DFT results

## Li₆OsN₄ [P4₂/nmc, tetragonal], ISPIN = 1
r2SCAN results
ΔEf: -0.51 eV atom⁻¹